DFT results

| crystal | case | theory | remark | O–Ge bond length [Å] | surface–adsorbate O–Hf bond length [Å] |
|---|---|---|---|---|---|
| Ge(100)-(2×1), with one OH and one H on each dimer, and every OH on the same side of the row | surface O atom (bonded to Ge, and to Hf of the adsorbate; 0.1 Å above the adsorbate-free surface's top heavy atom) beside reacted Hf(NMe2)4 (turned into C8H26HfN4O (with H2O from the slab, on Ge and O)), coverage 0.78 per nm² | r2SCAN+rVV10 | other products may be lower | 1.74 | 2.09 |